Computed values

Ir2 Si1 [Fm-3m, #225], As-on-Si substitution, substituted fraction x = 1/8; LDA; density of electronic states g(E) within roughly 0.4 eV on either side of the Fermi level 0.749 states/eV per atom
Hf1 In7 Pt12 [P3m1, #156], middle impurity pair; PBEsol; density of electronic states g(E) within roughly 0.4 eV on either side of the Fermi level 0.243 states/eV per atom
Cu3 Ru1 Zn4 [P4/mmm, #123], neutral Cu on the Ru site, 32-site supercell; HISS; density of electronic states g(E) within roughly 0.4 eV on either side of the Fermi level 0.241 states/eV per atom
Pt2 Si2 Zn1 [C2/m, #12], Ge-on-Si substitution, doped with 25% germanium; SOGGA11; density of electronic states g(E) within roughly 0.4 eV on either side of the Fermi level 0.276 states/eV per atom
Ge2 Sb1 Sc4 [I-42d, #122]; r²SCAN+SOC; density of electronic states g(E) within roughly 0.4 eV on either side of the Fermi level 0.736 states/eV per atom
Au2 Cu1 Pd5 [I4/mmm, #139], Pt-on-Pd substitution (next to 4 Au and 8 Pd), substituted fraction x = 1/20; HSE06; density of electronic states g(E) within roughly 0.4 eV on either side of the Fermi level 0.555 states/eV per atom
WC-type ruthenium monoboride, Ag-on-Ru substitution, substituted fraction x = 1/18; HSE06; density of electronic states g(E) within roughly 0.4 eV on either side of the Fermi level 0.247 states/eV per atom
Al6 Pt1 Sr1 [P4/mmm, #123]; LDA; density of electronic states g(E) within roughly 0.4 eV on either side of the Fermi level 0.300 states/eV per atom
Al3 Cu1 Pt4 Sr2 [P-4m2, #115], In-on-Al substitution (4-fold site), substituted fraction x = 1/12; HSE12; density of electronic states g(E) within roughly 0.4 eV on either side of the Fermi level 0.353 states/eV per atom
Cu4 Ga3 La2 Sn1 [P-4m2, #115], neutral Cu on the Ga site (5-fold site), 30-site supercell; r²SCAN+SOC; density of electronic states g(E) within roughly 0.4 eV on either side of the Fermi level 0.509 states/eV per atom
C1 Nb1 Ta1 [P3m1, #156]; LAK; density of electronic states g(E) within roughly 0.4 eV on either side of the Fermi level 0.272 states/eV per atom
O6 Ru1 Te1 Tl1 [P312, #149]; mBEEF; density of electronic states g(E) within roughly 0.4 eV on either side of the Fermi level 0.276 states/eV per atom; near-EF spin polarization -38.09 %; maximum spin magnetic moment on a single atom 1.225 μ_B
Hf2SnSe4Te2 [P3m1], Bi substituting for Hf (next to 6 Se), 1 in 8; optB88-vdW; density of electronic states g(E) within roughly 0.4 eV on either side of the Fermi level 0.294 states/eV per atom
La2Co4Ge3As [P4mm]; r²SCAN+rVV10; density of electronic states g(E) within roughly 0.4 eV on either side of the Fermi level 0.639 states/eV per atom; near-EF spin polarization -1.85 %; maximum spin magnetic moment on a single atom 1.028 μ_B
Hf2 Ni2 Pd2 Sb4 Ti1 [P1, #1], Ag-on-Ni substitution (site 1 of 2), substituted fraction x = 1/6; PBEsol; density of electronic states g(E) within roughly 0.4 eV on either side of the Fermi level 0.432 states/eV per atom
Pd1 Sb3 Zr2 [P-4m2, #115], Ti-on-Zr substitution, doped with 25% titanium; r2SCAN; density of electronic states g(E) within roughly 0.4 eV on either side of the Fermi level 0.529 states/eV per atom